First-principles data

formula & symmetry & system & method & remark & result \\
\hline
wurtzite-stannite copper zinc tin sulfide & - & Br substitutional on S (site 1 of 3), 1 out of 16 & HSE & doubtful: it includes the strain energy of another functional's geometry & substitution energy E$_{sub}$ 0.9 eV \\
orthorhombic MgNb$_{2}$S$_{4}$ & No. 58 & (001) slab, 5.0 Å slab & r²SCAN & - & E$_{vac}$ − E$_{VBM}$ 4.6 eV \\
tetragonal Ce$_{2}$NiGa$_{10}$ & No. 139 & neutral missing Ga atom (site 1 of 4), 26-atom host supercell, chemical potentials taken from the elemental phases & GGA-PBEsol & doubtful & formation energy 0.2 eV \\
monoclinic RuRhCo$_{3}$ & No. 8 & - & r²SCAN & - & a-axis lattice constant 8.219 Å; length of lattice vector b 3.644 Å; unit cell dimension c 5.818 Å; ρ 10.20 g/cm3; mean nearest-neighbor separation 2.556 Å; β (conventional cell) 134.7 ° \\
tetragonal ZrTi$_{2}$PdO & No. 140 & Cl substitutional on O, 1 out of 6 & r²SCAN & - & a-axis lattice constant 5.691 Å; unit cell dimension c 9.355 Å; doped-site bond distance d$_{avg}$, averaged over the 6 nearest neighbours 2.323 Å; volume change per atom 3.297 % \\
hexagonal Nb$_{2}$RhAl$_{3}$ & No. 194 & (10-10) slab, 4.5 Å slab & r²SCAN+SOC & - & E$_{vac}$ − E$_{F}$ 3.9 eV \\
Nb4CrFeB4 & P4/m & - & LDA & - & MAE (positive for easy axis) -0.001 meV/atom; magnetocrystalline anisotropy constant K (K > 0 for an easy axis) -0.019 MJ/m³; local orbital moment on the most magnetic species 0.048 μB; mixing energy relative to Nb$_{2}$FeB$_{2}$ and Nb$_{2}$CrB$_{2}$ in the P4/mbm structure -3.360 meV/atom; isotropic Poisson ratio (VRH) 0.230; polycrystalline longitudinal elastic wave velocity v$_{l}$ 8.167 km s⁻¹ \\
cubic CuZnAs & No. 216 & Ga substitutional on Zn, 1 out of 8 & MS-B86bl & - & near-Fermi-level density of states (DOS, window half-width ≈ 0.4 eV) 0.247 states/eV per atom \\
monoclinic ScSbSeTe$_{2}$ & No. 12 & neutral antisite Te on the Se sublattice (next to 6 Sb), 30-atom host supercell, chemical potentials taken from the elemental phases & r²SCAN & doubtful: it includes the strain energy of another functional's geometry & formation energy 0.6 eV \\
rhombohedral V$_{2}$Ru$_{3}$Ge$_{2}$ & No. 160 & (11-20) slab, 10.4 Å slab & HISS & - & E$_{vac}$ − E$_{VBM}$ 4.7 eV \\
cubic NaPbIrH$_{6}$ & No. 216 & Ni substitutional on Ir, 1 out of 4 & GGA-PBEsol & - & substitution energy E$_{sub}$ 2.3 eV \\
Sn5Ge5Si2 & Cm & neutral Si-on-Ge antisite (next to 2 Ge and 2 Sn), 36-atom cell, from the pure elements & r²SCAN & - & formation energy 0.1 eV \\
tetragonal SrHfPt & No. 129 & Sc substitutional on Hf, 1 out of 8 & r²SCAN & - & near-Fermi-level density of states (DOS, window half-width ≈ 0.4 eV) 0.900 states/eV per atom \\
LaScPd6 & P4/mmm & Au substituting for Pd (next to 8 Pd and 4 Sc), 1 in 24 & HSE & doubtful: it includes the strain energy of another functional's geometry & substitution energy E$_{sub}$ 0.0 eV \\
tetragonal RuPtNi$_{2}$ & No. 123 & (110) slab, 5.6 Å slab & r²SCAN & - & E$_{vac}$ − E$_{F}$ 5.1 eV \\
NbMo$_{2}$Se$_{6}$ & - & two-dimensional (2D) nanosheet & HISS & - & conduction band minimum below the vacuum level 5.3 eV \\